DFT results

Q: What does r2SCAN give for a Zn atom (bonded to 4 O at 1.98 to 2.13 Å) in indium zinc oxide (amorphous, 1 In per 3 Zn) (defect-free, quenched sample 4) (remark: such values missed their lab check; a learned potential made the glass)?
A: The quadrupole coupling C_Q of ⁶⁷Zn is -18.1 MHz and the field-gradient asymmetry η is 0.66.

Q: What does B3LYP-D4/C-PCM give for Si–N bond cleavage in the silicon oxynitride cluster model Si(OSiH<sub>3</sub>)<sub>3</sub>-NHSiH<sub>3</sub> by H<sub>3</sub>PO<sub>4</sub> in aqueous solution (3 further explicit waters, etchant at 1 mol/L, associative path) (remark: this method missed its lab check; ωB97M-V's Si-N barriers are far below those from measured etch rates)?
A: The Gibbs energy rise at 25 °C (between the two points that set ωB97M-V's barrier) is 60.5 kJ/mol.

Q: What does PBEsol + defect scattering theory give for off-center Cl on Ta's site in TaSi2 (P6222) (remark: not checked against measurements)?
A: The residual resistivity in the dilute limit (averaged over directions) is 64.3 μΩ cm per at.%.

Q: What does PBE0-D3(BJ)//ωB97X-D3(BJ) give for the gas-phase dissociation MoCl5(SMe) → MoCl4(SMe) + Cl (remark: not checked against measurements)?
A: The bond dissociation energy at 0 K is 1.19 eV.

Task: estimate the RPBE result for non-defect Al-O bond near the interface of a-InGaZn<sub>4</sub>O<sub>7</sub> covered by a-Al<sub>2</sub>O<sub>3</sub> (1.3 Å into the amorphous Al2O3 from interface 2, total charge 0, reaction: among the atoms of Al-O + HF, a step that breaks Ga-O, In-O, Zn-F, Zn-O, O-Al, O-H, Al-O and Al-O and forms In-O, Zn-O, O-Al, O-H, O-Al, Al-O, Al-F and Al-F) (remark: one path at one site in one model; a more direct path may be much lower; more than one step, with one saddle converged; not checked against measurements).
Answer: energy of the transition state relative to the neutral site alone and HF in the gas 2.42 eV

Q: What does ωB97M-V//ωB97X-D3(BJ) give for C<sub>2</sub>H<sub>3</sub>⁺ formation from gaseous C<sub>2</sub>H<sub>3</sub>F⁺ by neutral loss of F (parent molecule: fluoroethylene) (remark: not checked against measurements)?
A: The dissociation energy at 0 K is 3.72 eV.

Q: What does PBEsol on r2SCAN geometries give for the intrinsic stacking fault (ISF) on (111) in indium phosphide (F-43m) (with 10×10²⁰ free electrons per cm³) (remark: not checked against measurements)?
A: The fault energy is 21.7 mJ/m².

Q: What does PBEsol ΔSCF on r2SCAN+rVV10 geometries give for a C atom (bonded to O and Co) of intact adsorbed CoCp(CO)2 on bare CoSi2(111), ending in a Si-Co-Si trilayer (coverage 0.91 per nm²) (remark: not checked against measurements; partly dissociated, with a bond stretched by over 18%)?
A: The core-level C 1s binding-energy shift (relative to C bonded to O and Co in gaseous CoCp(CO)2, after adding the adsorbate-free surface's work function) is -1.10 eV.

Task: estimate the r2SCAN+rVV10 result for the reaction Mo(NtBu)2(NMe2)2 → Mo(NtBu)(NMe2)2* + NtBu* (Mo(NtBu)2(NMe2)2 = bis(tert-butylimido)bis(dimethylamido)molybdenum) at a full inhibitor layer of acetic acid (bound by AcOH → C2H3O* + O* + ½ H2; 3.9 per nm²) on bare Mo(110) (1.54 nm² cell) (remark: an unconfirmed saddle; the inhibitors move aside, over an unknown barrier).
Answer: Bader charge of the reacting N atom at the transition state -1.21 e

Task: estimate the detailed balance with unit sticking on rev-vdW-DF2 result for RuO<sub>2</sub> on Al-terminated RuAl(100) (remark: this method missed its lab check on binding energies).
Answer: log10 of the desorption rate constant in s⁻¹ (200 °C) -48.9, log10 of the desorption rate constant in s⁻¹ (300 °C) -37.4 and log10 of the desorption rate constant in s⁻¹ (400 °C) -29.3

Q: What does rev-vdW-DF2 give for CuP<sub>10</sub> (P-1) (remark: not checked against measurements)?
A: The harmonic enthalpy of formation at 298 K (from solid Cu and black phosphorus) is -0.052 eV/atom.

Task: estimate the transition-state theory on HSE06-D3(BJ)//r2SCAN+rVV10 result for the reaction O-H* + PH3 → O-PH2* + H2 on a-Al<sub>2</sub>O<sub>3</sub> with an OH site density of 7.2 sites/nm² (1.11 nm² cell, gas at 10 Pa) (remark: r2SCAN+rVV10 missed its lab check on sticking probabilities; includes a surface proton's move; one patch of a glass that a learned potential made; other bonds change too; the slab has a lower form).
Answer: Arrhenius activation energy of the reaction from the adsorbed state (250 °C) 2.32 eV and log10 of the rate constant of the reaction from the adsorbed state in s⁻¹ (250 °C) -11.5

Task: estimate the harmonic transition-state theory on r2SCAN+rVV10//rev-vdW-DF2 result for CH<sub>2</sub>N(ads) → HCN(ads) + H(ads) on the Ni(111) surface (remark: the same calculation in rev-vdW-DF2 missed its lab check on barriers).
Answer: log10 of the forward rate constant in s⁻¹ (200 °C) 5.7, log10 of the forward rate constant in s⁻¹ (300 °C) 7.0, log10 of the forward rate constant in s⁻¹ (400 °C) 8.0 and log10 of the backward rate constant in s⁻¹ (300 °C, per site at unit coverages) 4.6

Task: estimate the rev-vdW-DF2 result for adsorbed WCl on W(110) (remark: this method missed its lab check; some starts fell apart, so it may be short-lived).
Answer: formation energy (against W(s), HCl(g) and H2(g)) -0.66 eV

Task: estimate the rev-vdW-DF2 result for CH<sub>3</sub>CH<sub>2</sub>CH<sub>2</sub>CH<sub>2</sub>(ads) → CH<sub>3</sub>CH<sub>2</sub>CHCH<sub>2</sub>(ads) + H(ads) on the Rh(211) surface (remark: this method missed its lab check).
Answer: activation barrier from the adsorbed reactant 0.07 eV

Task: estimate the r2SCAN + one-dimensional multiphonon theory with HSE06 coupling result for a complex of the Ga vacancy and H in an interstitial position in IGZO (P2/m) (with its cations ordered, net spin 0 μB at charge 0 and 1 μB at charge -1, in a metastable form at charge 0) (remark: one charge is never the lowest (negative U); a lower electronic state was found; other routes probably dominate; such values missed their lab check badly, and real capture can be far faster).
Answer: direct multiphonon capture cross-section at 300 K (hole capture at charge -1) 9.5e-16 cm²

Task: estimate the ωB97X-D3(BJ) result for gaseous AlMe2(nPr)⁺ (doublet, cation of: dimethyl(propyl)aluminium).
Answer: Hirshfeld charge on the Al atom 0.65 e, Hirshfeld charge on each methyl ligand -0.06 e, Hirshfeld charge on the propyl ligand 0.48 e, Hirshfeld spin population on the Al atom 0.13, Hirshfeld spin population on each methyl ligand 0.05 and Hirshfeld spin population on the propyl ligand 0.77

Task: estimate the LAK on r2SCAN geometries result for an In atom (bonded to 5 O; 3.35 Å from the defect) at interstitial H (charge +1; as a hydroxyl; nearest metals In at 2.6 Å, In at 2.7 Å, Zn at 2.9 Å, In at 2.9 Å and In at 3.1 Å) in amorphous In-Ga-Zn oxide (In:Ga:Zn = 3:1:1) (remark: such values missed their lab check, which had only other elements; a learned potential made the glass).
Answer: quadrupole coupling C_Q of ¹¹⁵In -311 MHz

Q: What does DD-PBE0 on HSE06 geometries give for Cu on the Hf site in HZO (Pc) (polar orthorhombic phase, Hf and Zr in alternate (001) planes, charge 0, spin 3/2, about C1 symmetry, nucleus: Hf with 7 O at 2.01 to 2.36 Å, 4.01 Å from the atom with the most spin) (remark: a lower, rearranged state exists)?
A: The net spin on the atom (in its Voronoi cell) is -0.009 electrons.

Task: estimate the HSE06 (relaxed in HSE06) + transition-state theory with r2SCAN prefactors result for H interstitial in an amorphous In-Zn mixed oxide (In:Zn = 1:1 by moles of metal) (remark: a learned potential made the glass; the activation energy is too high, to judge by measurements).
Answer: standard deviation over samples of the activation energy of the defect's diffusivity (charge +1, 100 to 400 °C) 0.16 eV

Task: estimate the HSE06-D3//r2SCAN+rVV10 result for adsorbed SiF<sub>4</sub> on the Si<sub>0.5</sub>Ge<sub>0.5</sub>(100)-2×1 surface with singly H-terminated dimers (one H per dimer atom) (coverage 0.82 per nm², intact) (remark: not checked against measurements; one random arrangement of the alloy).
Answer: adsorption energy (negative if bound) -0.28 eV

Q: What does PBEsol give for Pd6 cluster adsorbed on clean TiN(100) (lowest form found, unreacted with the surface) (remark: the same calculation in r2SCAN+rVV10 missed its lab check; a larger cell may hold a lower, longer shape)?
A: The binding energy per atom against isolated adatoms (positive if bound) is 0.76 eV, the energy to detach one atom as an isolated adatom is 0.52 eV, the energy per atom relative to the bulk metal is 0.87 eV, the binding energy per atom against free atoms (positive if bound) is 3.58 eV, the energy to split into adsorbed clusters of 4 and 2 atoms is 1.08 eV and the energy to split into adsorbed clusters of 3 and 3 atoms is 1.51 eV.

Task: estimate the r2SCAN with HSE06 band edges result for Ni on B's site in BN (F-43m) (remark: this method missed its lab check on levels).
Answer: zero phonon line (hole capture at charge -1) 3.15 eV, relaxation energy (hole capture at charge -1) 0.47 eV, mean phonon energy (hole capture at charge -1) 118 meV, lower bound on the Huang Rhys factor (hole capture at charge -1) 4.0, classical barrier to nonradiative capture (hole capture at charge -1) 3.85 eV and emission width at 300 K (hole capture at charge -1) 0.56 eV

Task: estimate the r2SCAN result for H<sub>i</sub> diffusion in zirconium (P6<sub>3</sub>/mmc) (at the highest saddle for diffusion in three dimensions, H next to 3 Zr).
Answer: Bader charge of H -0.84 e and Bader volume of H 6.7 Å³